Simulation summary

ZnGeN2 [P3m1] | DFT-PBE | energy relative to the Ima2 structure -232.4 meV/atom
α-quartz SiO2 [P3_221, no. 154] | DFT-PBEsol | energy relative to the Ima2 structure -5.02 meV/atom